[HSE06-D3(BJ)//r²SCAN+rVV10] a-SiO₂ (4.1 Si-CH₃/nm²), etch step (*O)2Si(CH3)2 + HCl(g) → (*O)2SiCl(CH3) + CH4(g) (HCl replacing CH3), at the silicon atom that originally has 1.64 and 1.65 Å Si-O bonds and 1.84 and 1.85 Å Si-C bonds, losing the 1.84 Å bond, 1.45 nm² per cell (remark: may include the release of crowding strain; one patch of a glass that a learned potential made; one site of one small amorphous model): theoretical band gap Eg of the thin slab after reaction (surface states included, any gas-phase product removed) = 7.33 eV, position of the slab's highest occupied electronic level after the step and loss of any gaseous product (vacuum level set to zero) = -8.33 eV, lowest unoccupied energy level of the slab relative to vacuum after the reaction step and removal of any gaseous product = -1.00 eV
[r²SCAN+rVV10] Si(100)-(2×1):F with one F per dimer atom, etch step (*Si)SiF3 + H2O(g) → *SiH + SiF3(OH)(g) (H2O breaking the last Si-Si back bond; once the site has reacted with 2 F2), computational cell spanning 1.18 nm² in the surface plane (remark: its k-points omit Γ, so the gap may be too wide; may include the relief of strain in an etched pit): theoretical band gap Eg of the thin slab after reaction (surface states included, any gas-phase product removed) = 1.63 eV